DFT results

- w-AlN, N interstitial, charge +3, Cs symmetry, atom: the defect's N, with 1 N and 1 Al as neighbours: DFT-r2SCAN single-atom spring constant k_max along the stiffest direction with all other atoms clamped 113.2 eV/Å², intermediate principal value of the onsite force-constant tensor Φ_ii (all other atoms clamped) 4.62 eV/Å², on-site force constant along the softest direction (all other atoms fixed) 4.12 eV/Å²